Ca4MgS5 (space group Immm), hole-type charge carriers by r2SCAN + SOC → highest power factor over relaxation time (300 K) 8.9 ×10¹⁰ W/(m K² s), highest power factor over relaxation time (600 K) 25 ×10¹⁰ W/(m K² s), highest power factor over relaxation time (900 K) 40 ×10¹⁰ W/(m K² s)
chalcopyrite CdGeAs2 (space group I-42d), hole-type charge carriers by HSE06 + SOC → highest power factor over relaxation time (with a coefficient of at least 100 microvolt per K, 300 K) 4.5 ×10¹⁰ W/(m K² s), highest power factor over relaxation time (with a coefficient of at least 100 microvolt per K, 600 K) 22 ×10¹⁰ W/(m K² s)
CaSnF6 (space group Fm-3m), hole-type charge carriers by HSE06 + SOC (remark: The holes are so heavy that they may hop rather than move in bands, which the calculation assumes) → highest power factor over relaxation time (300 K) 27 ×10¹⁰ W/(m K² s), highest power factor over relaxation time (600 K) 31 ×10¹⁰ W/(m K² s), highest power factor over relaxation time (900 K) 30 ×10¹⁰ W/(m K² s)
Ba2GeP2 (space group P21/c), electrons by r2SCAN + SOC (remark: The undoped crystal's own electrons and holes change the coefficient by 10 μV/K or more up to 10¹⁸ per cm³ at 600 K and up to 10¹⁹ at 900 K, and the second set's often at heavier doping and lower temperature too. Those values hang on the gap, and on giving electrons and holes the same relaxation time. r2SCAN usually makes a gap too narrow. HSE06 gives these bands a gap of 0.94 eV) → highest power factor over relaxation time (300 K) 10 ×10¹⁰ W/(m K² s), highest power factor over relaxation time (600 K) 22 ×10¹⁰ W/(m K² s), highest power factor over relaxation time (900 K) 30 ×10¹⁰ W/(m K² s)
Hf2N2S (space group P-3m1), electrons in the conduction band by HSE06 + SOC → highest power factor over relaxation time (300 K) 5.9 ×10¹⁰ W/(m K² s), highest power factor over relaxation time (600 K) 16 ×10¹⁰ W/(m K² s), highest power factor over relaxation time (900 K) 30 ×10¹⁰ W/(m K² s)
MgSb2Se4 (space group C2/m), electrons by HSE06 + SOC → highest power factor over relaxation time (300 K) 4.8 ×10¹⁰ W/(m K² s), highest power factor over relaxation time (600 K) 14 ×10¹⁰ W/(m K² s), highest power factor over relaxation time (900 K) 26 ×10¹⁰ W/(m K² s)
K2NiAs2 (space group Cmcm), holes by HSE06 + SOC → highest power factor over relaxation time (300 K) 17 ×10¹⁰ W/(m K² s), highest power factor over relaxation time (600 K) 20 ×10¹⁰ W/(m K² s), highest power factor over relaxation time (900 K) 22 ×10¹⁰ W/(m K² s)
Ge3SiO8 (space group P3221), electrons in the conduction band by r2SCAN + SOC → highest power factor over relaxation time (300 K) 2.8 ×10¹⁰ W/(m K² s), highest power factor over relaxation time (600 K) 7.7 ×10¹⁰ W/(m K² s), highest power factor over relaxation time (900 K) 14 ×10¹⁰ W/(m K² s)
Pr2Ti2O5S2 (space group I4/mmm), hole-type charge carriers by r2SCAN + SOC (remark: The undoped crystal's own electrons and holes change the coefficient by 10 μV/K or more up to 10¹⁸ per cm³ at 900 K, and the second set's often at heavier doping and lower temperature too. Those values hang on the gap, and on giving electrons and holes the same relaxation time. r2SCAN usually makes a gap too narrow. In the DFT code and without spin-orbit coupling, HSE06 gives these bands a gap of 2.05 eV) → highest power factor over relaxation time (with a coefficient of at least 100 microvolt per K, 600 K) 14 ×10¹⁰ W/(m K² s)
CuAu-ordered Ga2AsP (space group P-4m2), hole-type charge carriers by r2SCAN + SOC → highest power factor over relaxation time (with a coefficient of at least 100 microvolt per K, 300 K) 8.4 ×10¹⁰ W/(m K² s), highest power factor over relaxation time (with a coefficient of at least 100 microvolt per K, 600 K) 35 ×10¹⁰ W/(m K² s)
LiAsSe2 (space group Cc), electrons by r2SCAN + SOC (remark: The undoped crystal's own electrons and holes change the coefficient by 10 μV/K or more up to 10¹⁸ per cm³ at 900 K, and the second set's often at heavier doping and lower temperature too. Those values hang on the gap, and on giving electrons and holes the same relaxation time. r2SCAN usually makes a gap too narrow. HSE06 gives these bands a gap of 1.21 eV) → highest power factor over relaxation time (300 K) 14 ×10¹⁰ W/(m K² s), highest power factor over relaxation time (600 K) 30 ×10¹⁰ W/(m K² s), highest power factor over relaxation time (900 K) 49 ×10¹⁰ W/(m K² s)
SrAlGeF (space group P4/nmm), holes by HSE06 + SOC → highest power factor over relaxation time (300 K) 21 ×10¹⁰ W/(m K² s), highest power factor over relaxation time (600 K) 36 ×10¹⁰ W/(m K² s), highest power factor over relaxation time (900 K) 54 ×10¹⁰ W/(m K² s)
YBi(AsO4)2 (space group I-4m2), hole-type charge carriers by r2SCAN + SOC → highest power factor over relaxation time (300 K) 15 ×10¹⁰ W/(m K² s), highest power factor over relaxation time (600 K) 30 ×10¹⁰ W/(m K² s), highest power factor over relaxation time (900 K) 43 ×10¹⁰ W/(m K² s)
ZnGa2Se2S2 (space group C2), hole-type charge carriers by r2SCAN + SOC → highest power factor over relaxation time (300 K) 16 ×10¹⁰ W/(m K² s), highest power factor over relaxation time (600 K) 44 ×10¹⁰ W/(m K² s), highest power factor over relaxation time (900 K) 66 ×10¹⁰ W/(m K² s)
Ag3Hg2In3Te8 (space group P-4), electrons by r2SCAN + SOC (remark: The undoped crystal's own electrons and holes change the coefficient by 10 μV/K or more up to 10¹⁸ per cm³ at 600 K and up to 10¹⁹ at 900 K, and the second set's often at heavier doping and lower temperature too. Those values hang on the gap, and on giving electrons and holes the same relaxation time. r2SCAN usually makes a gap too narrow. HSE06 gives these bands a gap of 0.48 eV) → highest power factor over relaxation time (300 K) 1.1 ×10¹⁰ W/(m K² s), highest power factor over relaxation time (600 K) 4.2 ×10¹⁰ W/(m K² s), highest power factor over relaxation time (900 K) 9.2 ×10¹⁰ W/(m K² s)
Hf2ZrPt4Sb4 (space group I-42m), electrons in the conduction band by r2SCAN + SOC (remark: The undoped crystal's own electrons and holes change the coefficient by 10 μV/K or more up to 10¹⁸ per cm³ at 900 K, and the second set's often at heavier doping and lower temperature too. Those values hang on the gap, and on giving electrons and holes the same relaxation time. HSE06 gives these bands a gap of 1.33 eV) → highest power factor over relaxation time (with a coefficient of at least 100 microvolt per K, 300 K) 16 ×10¹⁰ W/(m K² s)